1. Al6As4SbP [Cm]: HSE06 (remark: doubtful: it includes the strain energy of another functional's geometry) ΔE_mix vs. Imm2 Al₃As₂Sb and Imm2 Al₃As₂P 9.395 meV atom⁻¹